AlNa3P2 [Ibam]
functional: r²SCAN
highest principal lattice thermal conductivity (LTC) at room temperature from an r2SCAN phonon BTE calculation: 1.97 W/m·K

ordered Mg0.5Zn0.5S [Pna21], temperature: 300
functional: r2SCAN+rVV10
highest principal lattice thermal conductivity (LTC) at room temperature from an r2SCAN phonon BTE calculation: 13.45 W/m·K
direction-averaged phonon thermal conductivity of the isotopically pure crystal at room temperature from the Boltzmann transport equation with r2SCAN: 13.10 W/m·K
four-phonon scattering fraction for heat-carrying modes at room temperature from the Boltzmann transport equation with r2SCAN: 9.3 %
mean free path above which phonons carry half of the heat at room temperature (Boltzmann transport, r²SCAN): 180.1 nm
phononic thermal conductivity κ_ph parallel to the crystallographic a axis at room temperature from the BTE at the r2SCAN level: 12.09 W/m·K
b-axis lattice thermal conductivity at room temperature from the Boltzmann transport equation with r2SCAN: 12.56 W/m·K

sulvanite NbCu3Te4
functional: r2SCAN+rVV10
highest principal lattice thermal conductivity (LTC) at room temperature from an r2SCAN phonon BTE calculation: 5.68 W/m·K

ScPrO3 [Pnma]
functional: r²SCAN
highest principal lattice thermal conductivity (LTC) at room temperature from an r2SCAN phonon BTE calculation: 5.90 W/m·K
lattice thermal conductivity enhancement on isotopic purification at room temperature (r2SCAN): 0.1 %

SnTiTe4 [Cmc21]
functional: r2SCAN+rVV10
highest principal lattice thermal conductivity (LTC) at room temperature from an r2SCAN phonon BTE calculation: 3.77 W/m·K

GaCu2BSe4 [I-4]
functional: r²SCAN
highest principal lattice thermal conductivity (LTC) at room temperature from an r2SCAN phonon BTE calculation: 5.70 W/m·K

SnCdCu2Te3Se [Cm]
functional: r²SCAN
highest principal lattice thermal conductivity (LTC) at room temperature from an r2SCAN phonon BTE calculation: 4.55 W/m·K
lattice thermal conductivity enhancement on isotopic purification at room temperature (r2SCAN): 1.0 %

HfCa6O8 [Fm-3m]
functional: r²SCAN
highest principal lattice thermal conductivity (LTC) at room temperature from an r2SCAN phonon BTE calculation: 7.54 W/m·K

Zn3Te2Se [Cc]
functional: r²SCAN
highest principal lattice thermal conductivity (LTC) at room temperature from an r2SCAN phonon BTE calculation: 10.70 W/m·K

ScSbS3 [Pnma], temperature: 300
functional: r2SCAN+rVV10
highest principal lattice thermal conductivity (LTC) at room temperature from an r2SCAN phonon BTE calculation: 5.27 W/m·K
direction-averaged phonon thermal conductivity of the isotopically pure crystal at room temperature from the Boltzmann transport equation with r2SCAN: 2.64 W/m·K
four-phonon scattering fraction for heat-carrying modes at room temperature from the Boltzmann transport equation with r2SCAN: 10.6 %
mean free path above which phonons carry half of the heat at room temperature (Boltzmann transport, r²SCAN): 13.3 nm
phononic thermal conductivity κ_ph parallel to the crystallographic a axis at room temperature from the BTE at the r2SCAN level: 1.49 W/m·K
b-axis lattice thermal conductivity at room temperature from the Boltzmann transport equation with r2SCAN: 5.27 W/m·K

orthorhombic SrH2
functional: r²SCAN
highest principal lattice thermal conductivity (LTC) at room temperature from an r2SCAN phonon BTE calculation: 9.52 W/m·K

AgBS2 [I-42d]
functional: r²SCAN
highest principal lattice thermal conductivity (LTC) at room temperature from an r2SCAN phonon BTE calculation: 2.92 W/m·K

ordered Cu3Ta0.5Nb0.5Te4 [P-4m2]
functional: r2SCAN+rVV10
highest principal lattice thermal conductivity (LTC) at room temperature from an r2SCAN phonon BTE calculation: 5.02 W/m·K

SnS [Pnma]
functional: r2SCAN+rVV10
highest principal lattice thermal conductivity (LTC) at room temperature from an r2SCAN phonon BTE calculation: 4.19 W/m·K

wurtzite LaN [P63mc]
functional: r2SCAN+rVV10
highest principal lattice thermal conductivity (LTC) at room temperature from an r2SCAN phonon BTE calculation: 33.23 W/m·K

InZn2AgTe4 [I-42m]
functional: r²SCAN
highest principal lattice thermal conductivity (LTC) at room temperature from an r2SCAN phonon BTE calculation: 3.85 W/m·K
fraction of bulk lattice thermal conductivity retained at a grain size of 50 nm at room temperature (r2SCAN): 40.9 %

Ga3CuAs2Te2 [P-4m2]
functional: r2SCAN+rVV10
highest principal lattice thermal conductivity (LTC) at room temperature from an r2SCAN phonon BTE calculation: 15.56 W/m·K

CdCu2SiSe3S [Cm]
functional: r²SCAN
highest principal lattice thermal conductivity (LTC) at room temperature from an r2SCAN phonon BTE calculation: 3.51 W/m·K

NbInO4 [P2/c]
functional: r²SCAN
highest principal lattice thermal conductivity (LTC) at room temperature from an r2SCAN phonon BTE calculation: 12.36 W/m·K

Cd2AgBS4 [Pmn21], temperature: 300
functional: r²SCAN
highest principal lattice thermal conductivity (LTC) at room temperature from an r2SCAN phonon BTE calculation: 1.52 W/m·K
direction-averaged phonon thermal conductivity of the isotopically pure crystal at room temperature from the Boltzmann transport equation with r2SCAN: 1.46 W/m·K
four-phonon scattering fraction for heat-carrying modes at room temperature from the Boltzmann transport equation with r2SCAN: 18.6 %
mean free path above which phonons carry half of the heat at room temperature (Boltzmann transport, r²SCAN): 66.9 nm
phononic thermal conductivity κ_ph parallel to the crystallographic a axis at room temperature from the BTE at the r2SCAN level: 1.52 W/m·K
b-axis lattice thermal conductivity at room temperature from the Boltzmann transport equation with r2SCAN: 1.31 W/m·K

ordered LiIn0.5Al0.5Te2 [I-4]
functional: r2SCAN+rVV10
highest principal lattice thermal conductivity (LTC) at room temperature from an r2SCAN phonon BTE calculation: 5.33 W/m·K

Na3TeF [Pm-3m]
functional: r2SCAN+rVV10
highest principal lattice thermal conductivity (LTC) at room temperature from an r2SCAN phonon BTE calculation: 1.96 W/m·K

wurtzite CdS [P63mc]
functional: r²SCAN
highest principal lattice thermal conductivity (LTC) at room temperature from an r2SCAN phonon BTE calculation: 14.08 W/m·K
lattice thermal conductivity enhancement on isotopic purification at room temperature (r2SCAN): 4.37 %

BeZnSe2 [I-42d]
functional: r2SCAN+rVV10
highest principal lattice thermal conductivity (LTC) at room temperature from an r2SCAN phonon BTE calculation: 18.70 W/m·K

HgAg2O2 [P43212]
functional: r²SCAN
highest principal lattice thermal conductivity (LTC) at room temperature from an r2SCAN phonon BTE calculation: 2.44 W/m·K

Li2Mg3Si2 [R3m]
functional: r²SCAN
highest principal lattice thermal conductivity (LTC) at room temperature from an r2SCAN phonon BTE calculation: 3.56 W/m·K

ordered Mg0.25Zn0.75S [P-43m]
functional: r2SCAN+rVV10
highest principal lattice thermal conductivity (LTC) at room temperature from an r2SCAN phonon BTE calculation: 20.88 W/m·K

AlInZnS4 [I-4]
functional: r²SCAN
highest principal lattice thermal conductivity (LTC) at room temperature from an r2SCAN phonon BTE calculation: 11.12 W/m·K

Sc2SiSe [I41/amd], temperature: 300
functional: r²SCAN
remark: without scattering by electrons; metallic, and in good metals electrons carry most of the heat; the lattice part leaves out scattering by electrons, so may be too high
highest principal lattice thermal conductivity (LTC) at room temperature from an r2SCAN phonon BTE calculation: 23.78 W/m·K
direction-averaged phonon thermal conductivity of the isotopically pure crystal at room temperature from the Boltzmann transport equation with r2SCAN: 22.47 W/m·K
phononic thermal conductivity κ_ph parallel to the crystallographic a axis at room temperature from the BTE at the r2SCAN level: 23.78 W/m·K
b-axis lattice thermal conductivity at room temperature from the Boltzmann transport equation with r2SCAN: 23.78 W/m·K
κ_ph ∥ c (300 K, BTE, r2SCAN): 16.22 W/m·K

ReBa2NaO6 [I4/m], temperature: 300
functional: r²SCAN
highest principal lattice thermal conductivity (LTC) at room temperature from an r2SCAN phonon BTE calculation: 1.32 W/m·K
direction-averaged phonon thermal conductivity of the isotopically pure crystal at room temperature from the Boltzmann transport equation with r2SCAN: 1.28 W/m·K
four-phonon scattering fraction for heat-carrying modes at room temperature from the Boltzmann transport equation with r2SCAN: 29.9 %
mean free path above which phonons carry half of the heat at room temperature (Boltzmann transport, r²SCAN): 3.3 nm
phononic thermal conductivity κ_ph parallel to the crystallographic a axis at room temperature from the BTE at the r2SCAN level: 1.32 W/m·K
b-axis lattice thermal conductivity at room temperature from the Boltzmann transport equation with r2SCAN: 1.32 W/m·K

OsGe [P213]
functional: r²SCAN
highest principal lattice thermal conductivity (LTC) at room temperature from an r2SCAN phonon BTE calculation: 9.07 W/m·K

tetragonal TlSe
functional: r2SCAN+rVV10
highest principal lattice thermal conductivity (LTC) at room temperature from an r2SCAN phonon BTE calculation: 0.95 W/m·K